Formula; Case; Method; Remark; Result
gaseous SnCl3(OH); name: trichloro(hydroxo)tin; ωB97M-V without VV10//ωB97X-D3(BJ); -; permanent dipole moment 1.29 D
gaseous Co(MeCp)2; -; PBE0-D3(BJ); a ground state's spin is unsure; "dipole moment μ 0.55 D; HOMO energy, E_HOMO -4.25 eV; theoretical HOMO-LUMO separation 3.20 eV; ZPVE 585.0 kJ/mol; standard entropy S° at 298 K 460 J/(mol K); strongest IR band position (harmonic) 806 cm^-1"
isolated neutral As–Ta atom pair; lowest state found, positive when the dipole vector (− to +) points toward Ta; scalar-relativistic r2SCAN; -; "net electric dipole at a pair distance of 0.35 Å -2.22 D; net electric dipole at a pair distance of 0.4 Å -1.47 D; net electric dipole at a pair distance of 0.45 Å -0.65 D; net electric dipole at a pair distance of 0.5 Å 1.33 D; net electric dipole at a pair distance of 0.6 Å 5.19 D; net electric dipole at a pair distance of 0.7 Å 3.86 D"
isolated neutral Ar–Pd atom pair; lowest state found, positive when the dipole vector (− to +) points toward Pd; scalar-relativistic r2SCAN; -; "net electric dipole at a pair distance of 2 Å 0.18 D; net electric dipole at a pair distance of 2.2 Å -0.13 D; net electric dipole at a pair distance of 2.4 Å -0.29 D"
gaseous [In(vinyl)Cl2]2; -; PBE0-D3(BJ); -; "dipole moment μ 0.92 D; HOMO energy, E_HOMO -8.45 eV; theoretical HOMO-LUMO separation 6.82 eV; ZPVE 232.6 kJ/mol; standard entropy S° at 298 K 573 J/(mol K); strongest IR band position (harmonic) 239 cm^-1"
isolated neutral K–Os atom pair; lowest state found, positive when the dipole vector (− to +) points toward Os; scalar-relativistic r2SCAN; -; "net electric dipole at a pair distance of 1.3 Å 0.27 D; net electric dipole at a pair distance of 1.4 Å -0.19 D; net electric dipole at a pair distance of 1.5 Å -0.89 D; net electric dipole at a pair distance of 1.6 Å -1.62 D; net electric dipole at a pair distance of 1.8 Å -3.12 D; net electric dipole at a pair distance of 2 Å -5.77 D"
gaseous Ti(C7H9N)Br4 (C7H9N has SMILES Cc1cccc(C)n1); from the crystal with space group C2, 2 formula units per primitive cell; rev-vdW-DF2; -; "permanent dipole moment 6.85 D; lowest harmonic frequency ω_min 46 cm^-1; average titanium–bromine bond length 2.403 angstrom; average titanium–nitrogen bond length 2.243 angstrom"
isolated neutral Ar–Ta atom pair; lowest state found, positive when the dipole vector (− to +) points toward Ta; scalar-relativistic r2SCAN; -; "net electric dipole at a pair distance of 0.7 Å -0.60 D; net electric dipole at a pair distance of 0.8 Å 0.27 D; net electric dipole at a pair distance of 0.9 Å 0.63 D; net electric dipole at a pair distance of 1 Å -1.37 D; net electric dipole at a pair distance of 1.1 Å -0.77 D; net electric dipole at a pair distance of 1.2 Å -0.13 D"
gaseous Hf(N(SiH3)2)CpCl2; -; ωB97X-D3(BJ); -; total dipole moment 3.34 D
gaseous SeBr3; name: selenium tribromide; ωB97M-V without VV10//ωB97X-D3(BJ); -; permanent dipole moment 1.00 D
gaseous GeH3; name: germyl radical; ωB97M-V without VV10//ωB97X-D3(BJ); -; permanent dipole moment 0.09 D
an isolated pair of neutral Ca and Ba atoms; lowest electronic state found, positive if the Ba end is positive; scalar-relativistic r2SCAN; -; "net electric dipole at a pair distance of 1.3 Å 0.04 D; net electric dipole at a pair distance of 1.4 Å 0.53 D; net electric dipole at a pair distance of 1.5 Å 0.44 D; net electric dipole at a pair distance of 1.6 Å 0.42 D; net electric dipole at a pair distance of 1.8 Å -0.43 D; net electric dipole at a pair distance of 2 Å 0.41 D"
gaseous Si(OCH3)(OSiH3)2(OSi(OCH3)2(CH2CH2CH3)); -; ωB97X-D3(BJ); -; total dipole moment 1.64 D
isolated neutral Br–Lu atom pair; lowest state found, positive when the dipole vector (− to +) points toward Lu; scalar-relativistic r2SCAN; -; "net electric dipole at a pair distance of 1.4 Å 0.48 D; net electric dipole at a pair distance of 1.5 Å 0.89 D; net electric dipole at a pair distance of 1.6 Å 1.03 D; net electric dipole at a pair distance of 1.8 Å 0.91 D; net electric dipole at a pair distance of 2 Å 0.88 D; net electric dipole at a pair distance of 2.2 Å 1.22 D"
gaseous Hf(C13H14Si)(NMe2)2 (C13H14Si has SMILES c1c[cH-]c([Si]2(c3cc[cH-]c3)CCC2)c1); from the crystal with space group P-1, 2 formula units per primitive cell, hypothetical packing copied from the Zr analogue; rev-vdW-DF2; -; "permanent dipole moment 0.13 D; average hafnium–nitrogen bond length 2.075 angstrom; average hafnium–carbon bond length 2.556 angstrom"
gaseous Cu(hfac)(vtms); hfac: hexafluoroacetylacetonate, vtms: vinyltrimethylsilane, SiC5H12; PBE0-D3(BJ); -; "total dipole moment 3.47 D; HOMO eigenvalue -7.38 eV; theoretical HOMO/LUMO gap, ΔE(H-L) 4.94 eV; zero-point vibrational energy 584.6 kJ/mol; standard entropy S° at 298 K 683 J/(mol K)"